Calculated properties

With LAK on r²SCAN geometries, we obtain for an In atom (bonded to 4 O and 1 H; to 5 O without the defect; 1.74 Å from the defect) at an O vacancy holding one H (charge +1; as H on metal; the missing O was bonded to 1 In, 1 Ga and 1 Zn; nearest metals In at 1.7 Å, Ga at 2.1 Å, Zn at 2.2 Å, Zn at 2.8 Å and Ga at 3.0 Å) in a-InGaZnO₄ cooled at a rate of 3 × 10¹² K/s (remark: such values missed their lab check, which had only other elements; a learned potential made the glass) a QCC C_Q for In-115 of 347 MHz.